Simulation summary

GGA-PBEsol predicts that an arsenic-for-nitrogen substitution (As_{N}) (site 4 of 8) in Y3Sc5N8 (space group Cm) (substituted fraction x = 1/16) has a DOS within ~0.4 eV of EF of 0.072 states/eV per atom. PBEsol+DMFT predicts that the (010) surface of CoAu5In4 (space group Cm) (4.4 Å film) has a largest long-lived d-shell local moment in the paramagnetic state of 0.691 μB, a largest instantaneous d-shell moment m_inst of 1.516 μB and a quasiparticle mass renormalization of 1.430. PBEsol+D3(BJ) gives Si substituting for P (site 2 of 2) in Al7P6Sb (space group R3) (1 in 24) a computed largest energy gap near the Fermi level of 0.975 eV and a computed HOMO-LUMO energy gap ΔEHL of 0.000 eV. LDA gives the (110) facet of CoPdNi2 (space group P4/mmm) (9.1-Å-thick slab) a magnetic moment of 0.86 Bohr magnetons per atom.